Compound  Case  Method  Remark  Binding energy (positive if bound) relative to 3 separate atoms of interstitial H 6.6 Å into the Si0.75Ge0.25 (Fermi level at the VBM of Si0.75Ge0.25) [eV]  Binding energy (positive if bound) relative to 3 separate atoms of interstitial H 6.6 Å into the Si0.75Ge0.25 (Fermi level at mid-gap of Si0.75Ge0.25) [eV]  Binding energy (positive if bound) relative to 3 separate atoms of interstitial H 6.6 Å into the Si0.75Ge0.25 (Fermi level at the CBM of Si0.75Ge0.25) [eV]
a Si vacancy with added 3 H near the interface of HfO2/SiO2 on Si0.75Ge0.25(001) strained to Si  3.1 Å into the Si0.75Ge0.25 from interface 1, the upper (001) face of Si0.75Ge0.25 against SiO2  DFT-r2SCAN  one site in one model; the defect moves or rebonds away from this site; an unsure charge correction; not checked against measurements  3.01  2.72  0.87